| compound | case | theory | remark | result |
|---|---|---|---|---|
| HfO2(-111) (monoclinic, clean surface) | ordered monolayer of the thiol C11H24OS (R-SH → RS* + H*, R = 11-hydroxyundecyl, H* on a surface anion), 4.58 molecules per nm², 2 per cell | rev-vdW-DF2 | this kind of calculation missed its lab check; such changes were mostly too negative; protons moved, so the layer isn't quite the equation's product | vacuum level shift ΔE_vac on coating, excluding band bending 0.51 eV |
| a-InGaZnO (In:Ga:Zn = 1:2:1) | metal atom (of those within 4 Å) whose 1s level changes most at an O vacancy (charge +2) | r2SCAN ΔSCF | not checked against measurements; a learned potential made the glass; without the cell's charged background, about 0.2 eV higher per unit of positive charge; some sites include a lasting rearrangement of the glass | mean Ga 2p core-level binding-energy shift over 7 Ga sites (relative to the Ga mean in the defect-free film) 0.61 eV; min. ΔBE(Ga 2p) (7 Ga sites, vs. mean Ga BE of the defect-free film) 0.18 eV; highest Ga 2p core-level shift among 7 Ga sites, relative to the mean Ga 2p binding energy of the defect-free film 1.11 eV; mean In 3d core-level binding-energy shift over 4 In sites (relative to the In mean in the defect-free film) 0.18 eV; min. ΔBE(In 3d) (4 In sites, vs. mean In BE of the defect-free film) -0.14 eV; highest In 3d core-level shift among 4 In sites, relative to the mean In 3d binding energy of the defect-free film 0.79 eV |
| β-Si3N4 | point defect Ge_N, charge +1, on the N site with 3 Si at 1.73 Å | r2SCAN meta-GGA | - | Bader partial charge q on one nitrogen atom lying 2.2 Å from the defect center -2.18 e; average partial charge from Bader analysis of 3 silicon atoms 2.2 Å away from the defect center 2.89 e; average partial charge from Bader analysis of 3 nitrogen atoms 2.9 Å away from the defect center -2.33 e; average partial charge from Bader analysis of 3 nitrogen atoms 3.0 Å away from the defect center -2.34 e; average partial charge from Bader analysis of 3 silicon atoms 3.1 Å away from the defect center 3.09 e; Bader partial charge q on one nitrogen atom lying 3.1 Å from the defect center -2.30 e |
| gaseous CCl2I⁻ | singlet, anion of: dichloroiodomethyl radical | ωB97X-D3(BJ) | - | distance from the carbon centre to a ligand chlorine atom 1.844 Å; internuclear separation R(C–I) 2.262 Å; θ_Cl-C-Cl 104 °; Cl–C–I angle 103 ° |
| Cu(111) (clean surface) | reaction Hf(OtBu)4 → Hf(OtBu)3* + OtBu* (Hf(OtBu)4 = tetrakis(tert-butoxo)hafnium) at a full inhibitor layer of ethanol (bound by EtOH → C2H5O* + ½ H2; 4.7 per nm²), less one molecule per cell,, 1.48 nm² cell | rev-vdW-DF2//r2SCAN+rVV10 | not checked against measurements; a product has no bond to the surface, and might desorb; includes a rearrangement of the surface; the inhibitors move aside, over an unknown barrier | reaction energy from the separated reactants to the adsorbed products -0.81 eV |
| aqueous cleavage of the Si-F bond of Si(OSiH3)3-F (a cluster model of fluorinated SiO2) by OH⁻ | 3 further explicit waters, etchant at 1 mol/L, associative path | ωB97M-V/C-PCM//B3LYP-D4 | this method missed its lab check; rough, as its top isn't a saddle | largest free energy barrier at 25 °C measured from the reactants or any preceding minimum 48.2 kJ mol⁻¹; log10 of the per-bond transition state theory rate in s⁻¹ at 25 °C in 1 M etchant 4.4 |
| Ru(0001) (clean surface) | reaction HfCl4 → HfCl3* + Cl* at a full inhibitor layer of acetylacetone (enol) (bound by Hacac → C5H7O2* + ½ H2; 2.5 per nm²), 1.57 nm² cell, gas at 10 Pa | transition-state theory on r2SCAN+rVV10 | not checked against measurements; the inhibitors move aside, over an unknown barrier; with estimated vibrations | log10 A (s⁻¹), reaction from the adsorbed state, 250 °C 13.1; log10(k/s⁻¹) from the adsorbed state at 250 °C 5.8 |
| a-InGaZnO4 obtained at a quenching rate of 3 K ps⁻¹ | Ga atom (bonded to 4 O at 1.80 to 1.88 Å), defect-free, quenched sample 5 | HSE06 on r2SCAN geometries | such values missed their lab check; a learned potential made the glass; the sign means little, as η is near 1 | ⁷¹Ga QCC (C_Q) -11.1 MHz |